Simulation summary

Bi2In4S9 (No. 165) was studied in strained cells' levels (r2SCAN, without spin-orbit coupling), where its conduction-band deformation potential equals 3.0 eV.

As2OS2 (No. 2) was studied in strained cells' levels (r2SCAN, without spin-orbit coupling), where its conduction-band deformation potential equals 2.1 eV.